DFT results

| compound | symmetry | system | functional | remark | result |
|---|---|---|---|---|---|
| SrLaInO4 (strontium lanthanum indium oxide) | I4mm, No. 107 | - | r2SCAN+rVV10 | - | calculated minimum direct energy gap 4.098 eV |
| Sr4MgTi3O10 (strontium magnesium titanium oxide) | I-4m2, No. 119 | - | GGA-PBE | - | ΔHf -2.75 eV atom⁻¹ |
| Cd2BiBr (cadmium bismuth bromide) | P3m1, No. 156 | - | PBE+D3(BJ) | doubtful: it includes the strain energy of another functional's geometry | ΔHf -0.17 eV atom⁻¹ |
| PdAuCu2Sn2 intermetallic | Cmmm, No. 65 | - | GGA-PBEsol | doubtful: it includes the strain energy of another functional's geometry | ΔHf -0.19 eV atom⁻¹ |
| OsSb2 | Pnnm | - | TPSS | - | calculated minimum direct energy gap 0.824 eV |
| cubic rubidium zinc fluoride | - | +1% isotropic strain within the (111) plane | WC+SOC | doubtful | orientationally averaged effective hole mass (harmonic average) 1.158 m_0 |
| Al5InN6 | P31m | +3% biaxial strain in the (0001) plane, other dimensions held | HSE06 | - | calculated minimum direct energy gap 3.655 eV |
| TiMoRu2 intermetallic | P4/mmm, No. 123 | - | GGA-PBEsol | - | electronic density of states near the Fermi level (within about 0.2 eV) 0.745 states/eV per atom; average band velocity magnitude at EF 4.398 10⁵ m/s; Hill shear modulus 111.4 GPa; VRH Young's modulus 293.5 GPa; C11 449.5 GPa; C12 148.2 GPa |